Calculations on orthorhombic La4PdCu3 in Pmm2 with r2SCAN yield a magnetic moment of 0.0 μ_B/atom.

Calculations on Cu2CoTi3(PO4)6 in P1 with r2SCAN+U yield a magnetic moment of 0.0 μ_B/atom.

With r2SCAN, we obtain for CoNi3Ga4 in I4/mmm a magnetic moment of 0.0 μ_B/atom.

Calculations on Cs3NaZn2F9 in P-3m1 with r2SCAN yield a magnetic moment of 0.1 μ_B/atom.

With r2SCAN+rVV10, we obtain for tetragonal Rb4CrS4 in P4_2/nmc a magnetic moment of 0.2 μ_B/atom.

With r2SCAN, we obtain for hexagonal Zr5CoPb3 in P6_3/mcm a magnetic moment of 0.1 μ_B/atom.

In experiments on SrRuO3 (perovskite), the saturation moment per atom is 0.32 μB (approximate, ground state). With r2SCAN, we obtain for hexagonal SRO (SrRuO3) in P6_3mc a magnetic moment of 0.0 μ_B/atom.

Calculations on Ba3MgMo2O9 in C2 with r2SCAN+U yield a magnetic moment of 0.0 μ_B/atom.

With r2SCAN+U, we obtain for monoclinic PbVWO6 in C2 a magnetic moment of 0.1 μ_B/atom.

With r2SCAN, we obtain for tetragonal Ni12Ga3As in P4/mmm a magnetic moment of 0.0 μ_B/atom.

With r2SCAN, we obtain for orthorhombic FrV2S4 in Pnnm a magnetic moment of 0.0 μ_B/atom.

Calculations on orthorhombic Sc3Co2Sn3 in Cmcm with r2SCAN yield a magnetic moment of 0.0 μ_B/atom.

With r2SCAN+rVV10, we obtain for monoclinic CaAg2InCl8 in P2/m a magnetic moment of 0.0 μ_B/atom.

With r2SCAN+rVV10, we obtain for Rb4Np3PuS8 in R-3m a magnetic moment of 0.6 μ_B/atom.

Calculations on RbPu2S6 in Immm with r2SCAN+rVV10 yield a magnetic moment of 1.0 μ_B/atom.

Calculations on FeCoGaAl in I-4m2 with r2SCAN yield a magnetic moment of 0.0 μ_B/atom.